Q: What does DFT-PBE give for an atomically thin sheet of SnGeSb4Te2Se6 (remark: doubtful: it includes the strain energy of another functional's geometry)?
A: The energy of mixing from SnGeSb4Te8 and SnGeSb4Se8 as such sheets is 22.25 meV/atom.